{"compound": "clean (010)-oriented NiSi surface (Pnma convention, b shorter than a and c)", "system": "surface Ni atom (bonded to 4 Si, and to O of the adsorbate; 0.1 Å above the adsorbate-free surface's top heavy atom) beside intact adsorbed CF3COOH, adsorbate coverage of 0.89 per nm²", "method": "PBEsol ΔSCF on r2SCAN+rVV10 geometries", "remark": "its lab check passed, but had no case like this; the thin slab distorts; the surface is metastable, as it has a lower form; at best metastable, as a reacted form is lower", "XPS chemical shift of Ni 2p3/2 from the substrate component [eV]": -0.94}